{"formula": "bare W(110)", "case": "reaction Hf(NMe2)4 → C8H23HfN4* + H* (by C-H scission; Hf(NMe2)4 = tetrakis(dimethylamido)hafnium) at a full inhibitor layer of (3-aminopropyl)triethoxysilane (bound by APTES → SiC7H18NO2* + C2H5O*; 1.3 per nm²), less one molecule per cell,, 1.48 nm² cell", "xc": "r2SCAN+rVV10", "remark": "an unconfirmed saddle", "reacting C-H distance at the transition state [Å]": 1.51, "reacting H-W distance at the transition state [Å]": 1.82, "reacting C-W distance at the transition state [Å]": 2.32}
{"formula": "bare Ru(0001)", "case": "reaction Ru(EtCp)2 → C14H17Ru* + H* (by C-H scission; Ru(EtCp)2 = bis(ethylcyclopentadienyl)ruthenium) at a full inhibitor layer of (dimethylamino)dimethyl(octyl)silane (bound by SiMe2(nOct)(NMe2) → SiC12H28N* + ½ H2; 1.9 per nm²), less one molecule per cell,, 1.57 nm² cell", "xc": "r2SCAN+rVV10", "remark": "the reference layer relaxed to a lower form", "reacting C-H distance at the transition state [Å]": 1.60, "reacting H-Ru distance at the transition state [Å]": 1.66, "reacting C-Ru distance at the transition state [Å]": 2.08}